Q: What does DFT (PBEsol) give for CrFe3 (Pm-3m) (remark: doubtful)?
A: The ΘD (elastic) is 625.6 K.

Task: estimate the HSE06+D3 result for HRhS2 (Pmn21) (+1.6% biaxial strain parallel to (010), zero out-of-plane strain).
Answer: calculated Eg^dir 1.658 eV, strain energy 4.945 meV/atom and ⟨σ∥⟩ (tension positive) 3.212 GPa

Task: estimate the DFT (PBEsol) result for Y4GeBiSe2 (Imma) (under 1 GPa).
Answer: DOS near EF (about ±0.4 eV) 0.287 states/eV per atom

Q: What does DFT (PBEsol) give for Al6PSb5 (Pmmm)?
A: The DOS near EF (about ±0.4 eV) is 0.482 states/eV per atom.

Q: What does DFT (PBEsol) give for Y4Ni4Ga (C2/m)?
A: The formation energy per atom is -0.50 eV/atom.

Task: estimate the DFT (r2SCAN) result for ordered Si0.2Ge0.8 (R-3m) (under 3 GPa).
Answer: harmonic average of the effective mass of holes over crystal directions 0.102 mₑ

Q: What does G0W0+BSE give for Na2H4AlO4Cl (P4/nmm)?
A: The exciton binding energy (lowest direct state) is 1.217 eV and the n(589 nm) with excitonic effects is 1.564.

Task: estimate the DFT (r2SCAN) result for Mn5B3 (I4/mcm).
Answer: formation energy per atom -0.33 eV/atom

Q: What does HSE06+D3 give for La2Te2S (R-3m) (+3% biaxial strain in the (0001) plane)?
A: The calculated electronic band gap is 1.89 eV.

Q: What does SevenNet-0 (machine-learned potential) give for CoAgAu5 (R3m)?
A: The formation energy per atom is 0.12 eV/atom.

Q: What does DFT (r2SCAN) give for HfTiZr2O2 (P1)?
A: The DOS near EF (about ±0.4 eV) is 0.325 states/eV per atom and the E_rel (reference: Pm ordering, 46% unlike pairs) is -1.244 meV/atom.

Task: estimate the DFT (r2SCAN) result for TiHf2NbO8 (C222).
Answer: formation energy per atom -3.38 eV/atom

Task: estimate the PBEsol+U result for YCo2Ge2 (I4/mmm).
Answer: DOS near EF (about ±0.2 eV) 0.649 states/eV per atom

Q: What does DFT (PBEsol) give for Hf4Fe3Co (P4/mmm)?
A: The elastic stiffness c13 is 130.8 GPa, the elastic stiffness c33 is 259.6 GPa, the elastic stiffness c44 is 64.83 GPa, the largest local spin magnetic moment μ_spin is 0.343 μ_B, the isotropic Poisson ratio (VRH) is 0.327 and the longitudinal sound speed in the polycrystalline material is 4.589 km/s.

Q: What does r2SCAN+D3(BJ) give for N (P42/mnm) (remark: doubtful)?
A: The V/N is 19.1 Å3/atom.

Q: What does optB86b-vdW give for Sn2Pb2SSe3 (P3m1)?
A: The calculated electronic band gap is 0.92 eV.